Calculated properties

In5GaP4Sb2 [Pm], tin substitutional on indium (Sn_In) (site 1 of 5), 1 out of 10
functional: hybrid DFT (HSE06)
calculated gap between filled and empty levels: 0.000 eV

Mg2SiGeO6 [P1], neutral magnesium-site vacancy (V_Mg) (6-fold site), periodic cell with 30 atoms
functional: DFT-PBEsol
calculated gap between filled and empty levels: 0.541 eV

tin platinum selenide SnPt3Se8 [C2/m]
functional: vdW-DF-cx
calculated gap between filled and empty levels: 0.019 eV

In5Al2PAs6 [I-4m2], neutral indium self-interstitial (In_i), periodic cell with 28 atoms
functional: EV93
calculated gap between filled and empty levels: 0.000 eV

PoI4 (polonium tetraiodide) [P-1], sulfur substitutional on iodine (S_I) (2-fold site), 1 out of 24
functional: DD-r²SCANH
calculated gap between filled and empty levels: 1.575 eV
net spin moment of the cell: 1 μB
largest spin moment on one atom: 0.425 μB

In5GaP3As3 [Cm], neutral Ga-on-P antisite (site 1 of 3), 36-atom cell
functional: DFT-PBEsol
calculated gap between filled and empty levels: 0.000 eV

gold copper indium telluride AuCuIn2Te4 [I-4], cadmium substitutional on indium (Cd_In) (site 1 of 2), 10% Cd-doped
functional: vdW-DF3-opt2
calculated gap between filled and empty levels: 0.000 eV

hexagonal Ga2S3 [P61], Co substituting for Ga (site 1 of 2), 1 in 12
functional: PBEsol0
calculated gap between filled and empty levels: 1.942 eV
net spin moment of the cell: 4 μB
largest spin moment on one atom: 2.589 μB